Computed values

| formula | case | functional | remark | ¹⁷O quadrupole coupling constant (C_Q) [MHz] |
|---|---|---|---|---|
| amorphous InGaZnO4 (cooled at 3 K/ps) | O atom (bonded to 1 In, 1 Ga and 1 Zn at 1.87 to 2.09 Å), defect-free, quenched sample 5 | r²SCAN with semicore states | such values missed their lab check; a learned potential made the glass | 2.86 |